First-principles data

With DFT (PBE), we obtain for Ba<sub>4</sub>KSb<sub>3</sub>O in I4/mcm, #140 (-1% axial strain in the [001] direction) a volume of 37.3 Å³ per atom.
Calculations on NaBiS2 in R-3m with DFT (PBE) yield a mean electron effective mass of 0.24 electron masses.